Simulation summary

rev-vdW-DF2 run on elementary step CH₃NC* + * → CH₂NC* + H* on Ru(0001) finished: r(C···H) of the scissile bond in the transition structure = 1.62 Å, imaginary frequency of the transition state (magnitude, rigid slab) = 907 1/cm, net atomic Bader charges summed over the adsorbate in the transition state = -0.71 e, ZPE correction to the forward barrier = -0.17 eV
rev-vdW-DF2 run on the reaction CHC(C)O* + O* → CC(C)O* + OH* on Mo(111) finished: r(C···H) of the scissile bond in the transition structure = 1.45 Å, dTS(H-O), forming bond = 1.23 Å, imaginary frequency of the transition state (magnitude, rigid slab) = 1535 1/cm, net atomic Bader charges summed over the adsorbate in the transition state = -2.90 e, ZPE correction to the forward barrier = -0.14 eV
rev-vdW-DF2 run on elementary step CH₃CH₂CH₂* + * → CH₃CHCH₂* + H* on Ir(111) finished: r(C···H) of the scissile bond in the transition structure = 1.49 Å, imaginary frequency of the transition state (magnitude, rigid slab) = 677 1/cm, net atomic Bader charges summed over the adsorbate in the transition state = 0.03 e, ZPE correction to the forward barrier = -0.09 eV
rev-vdW-DF2 run on CCHCHCHCCH₂CH₂CHO* + O* → CCHCHCHCCH₂CH₂CO* + OH* step on the (111) surface of Rh finished: r(C···H) of the scissile bond in the transition structure = 1.30 Å, dTS(H-O), forming bond = 1.39 Å, imaginary frequency of the transition state (magnitude, rigid slab) = 1220 1/cm, net atomic Bader charges summed over the adsorbate in the transition state = -1.35 e, ZPE correction to the forward barrier = -0.15 eV